According to r2SCAN+rVV10, Nd1 S3 Tl3 (P2<sub>1</sub>/m, monoclinic) has a rigidity modulus of 13 GPa and a modulus of elasticity of 32 GPa.
In the lab, TiO2 (phase not stated) shows a shear modulus of 110 GPa (typical, dense ceramic) and a Young's modulus of 290 GPa (ceramic). According to r²SCAN, brookite (titania) has a rigidity modulus of 90 GPa and a modulus of elasticity of 236 GPa.
At the r2SCAN+rVV10 level, Ag1 Ba3 Sn3 (Imm2, orthorhombic) shows a rigidity modulus of 17 GPa and a modulus of elasticity of 43 GPa.
According to r²SCAN, Tl2TiO3 (Pnma) has a rigidity modulus of 15 GPa and a modulus of elasticity of 37 GPa.
According to r²SCAN, N2 U1 Zr1 (R-3m, rhombohedral) has a rigidity modulus of 130 GPa and a modulus of elasticity of 328 GPa.
At the GGA-PBEsol level, Hf4BN2 (Cmcm) shows a rigidity modulus of 127 GPa and a modulus of elasticity of 319 GPa.
At the r²SCAN level, D022 VPt<sub>3</sub> shows a rigidity modulus of 119 GPa and a modulus of elasticity of 309 GPa.
At the r2SCAN+rVV10 level, Na4HgSe3 (Cc) shows a rigidity modulus of 8 GPa and a modulus of elasticity of 22 GPa.